Computed values

trigonal calcium astatide (P-3m1), +3% biaxial strain in the (0001) plane; r2SCAN+rVV10; hole eff. mass (directional harmonic avg.): 0.521 m_e; elastic strain energy: 7.105 meV atom⁻¹; average of the two in-plane principal stresses (tension taken as positive): 0.877 GPa
C5H6N4S (P21); HSE06+D3; mean distance between the S site and its first-shell neighbors: 1.685 Å